Computed values

Ag2TlICl2 [P2_1/m, No. 11]
functional: r2SCAN+rVV10
electron effective mass at 19° from [10−1]: 0.41 m_0
effective mass of electrons along the crystallographic b axis: 0.59 m_0
electron effective mass at 10° from [101]: 1.0 m_0

FeGeF4 [C2/c, No. 15]
functional: r2SCAN+U+rVV10
m_e* (13° from [001]): 0.68 m_0
effective mass of electrons along the crystallographic b axis: 1.3 m_0
m_e* at 13° from the (100) plane normal: 1.3 m_0